bare rutile SnO2(110), ordered monolayer of the phosphonic acid C12H24F3O3P (R-PO(OH)2 → RPO3H* + H*, R = 12,12,12-trifluorododecyl, H* on a surface anion), 4.66 molecules per nm², 2 per cell by optB88-vdW on rev-vdW-DF2 geometries (remark: this kind of calculation missed its lab check; sensitive to the slab's thickness; such changes were mostly too negative; not every molecule is bonded to the surface) => Φ_coated − Φ_uncoated (step in E_vac at zero band bending) -0.24 eV
bare rutile TiO2(110), ordered monolayer of the thiol C2H6S (R-SH → RS* + H*, R = ethyl, H* on a surface anion), 5.23 molecules per nm², 2 per cell by BEEF-vdW on rev-vdW-DF2 geometries (remark: this kind of calculation missed its lab check; sensitive to the slab's thickness; such changes were mostly too negative; not every molecule is bonded to the surface; protons moved, so the layer isn't quite the equation's product) => Φ_coated − Φ_uncoated (step in E_vac at zero band bending) -0.25 eV
bare tetragonal SrTiO3(001), TiO2-ended, ordered monolayer of the phosphonic acid C12H27O3P (R-PO(OH)2 → RPO3H* + H*, R = dodecyl, H* on a surface anion), 3.3 molecules per nm², 1 per cell by optB88-vdW on rev-vdW-DF2 geometries (remark: this kind of calculation missed its lab check; such changes were mostly too negative) => Φ_coated − Φ_uncoated (step in E_vac at zero band bending) -0.89 eV
bare (1-102) surface of α-Al2O3, ordered monolayer of the amine C6H7N (R-NH2 → RNH2*, R = phenyl), 2.74 molecules per nm², 2 per cell by r2SCAN+rVV10 on rev-vdW-DF2 geometries (remark: this kind of calculation missed its lab check; such changes were mostly too negative) => Φ_coated − Φ_uncoated (step in E_vac at zero band bending) -1.53 eV